Experimentally, undoped HfSiO4 (amorphous) has a band gap of 6.0 eV. According to r2SCAN+rVV10, In_{Hf} in hafnon (hafnium silicate) (on 1 of 6 sublattice sites) (remark: doubtful: the moment doesn't fit the electron count, so bands are partly filled on this k-mesh) has a calculated width of the largest electronic gap close to EF of 5.689 eV and a calculated HOMO-LUMO gap of 0.000 eV.